DFT results

rev-vdW-DF2 predicts that atomic chlorine incorporated interstitially just below the (0001)-oriented Ti surface (1.9 Cl atoms/nm², lowest-energy site within 2.15 Å below the surface) (remark: magnetic, but relaxed without spin) has a height h of Cl above the top atoms of the bare surface of -0.49 Å, a Cl–Ti nearest-neighbour distance of 2.32 Å and a Cl Bader charge of -1.28 e.
LAK on r2SCAN geometries predicts that Si3Ge (P-4m2) doped with antimony to 3.8×10²⁰ cm⁻³ (1.04% of the silicon sites) (ordered (non-random) alloy, ordered array of neutral dopants, site adjacent to 2 Si and 2 Ge atoms, undoped-host r2SCAN cell, site point group C2v, SOC off) (remark: not checked against measurements; another form is close in energy, and other methods may prefer it) has a root-mean-square matrix element for electron scattering by dopants, multiplied by the cell volume, at wavevector transfer 0.57 Å⁻¹ and 0.21 eV from the band edge of 4 eV Å³.
ωB97M-V//r2SCAN+rVV10 gives the ligand transfer F* + SnCl4 → Cl* + SnFCl3, which hands Cl to a top Si atom (originally bonded to 3 O and 1 F) on amorphous SiO2 film surface carrying 4.1 fluorine atoms per nm² (surface unit cell of 1.45 nm²) (remark: not checked against measurements; one patch of a glass that a learned potential made; the surface is metastable, as it has a lower form) an adsorption energy E_ads prior to reaction, with negative values for exothermic adsorption of -0.64 eV, a net reaction energy including product desorption, relative to the separated reactants of 0.90 eV, a final-state energy before desorption, relative to the separated reactants of 0.52 eV and a ΔE_des of the gaseous product of 0.38 eV.
HSE06+D3(BJ) gives S substituting for O near the interface of amorphous HfO2 on single-layer MoS2 (1.4 Å into the amorphous HfO2 from interface 2, at a site bonded to 4 Hf, Fermi level at the VBM of monolayer MoS2, against orthorhombic S8 and O2 molecules) (remark: one site in one model; includes a wider rearrangement of the stack; not checked against measurements) a ΔEf, charge state +1 of 2.78 eV and a ΔEf, charge state 0 of 3.79 eV.